- H₂O₂ adsorbed on the α-cristobalite SiO₂ (101) surface with 2.4 OSiMe3 nm⁻² and 2.4 OH nm⁻², not dissociated, surface concentration 0.61E14 cm-2: r2SCAN+rVV10 (remark: not checked against measurements; one of several forms of this termination; at best metastable, as a reacted form is lower in r2SCAN+rVV10) adsorption energy (negative if bound) -0.83 eV
- SF4 adsorbed on hydroxylated monoclinic ZrO2(-111), with 4.5 bridging OH per nm², coverage 0.75 per nm², intact: ωB97M-V//r2SCAN+rVV10 (remark: not checked against measurements; at best metastable, as a reacted form is lower in r2SCAN+rVV10) adsorption energy (negative if bound) -0.91 eV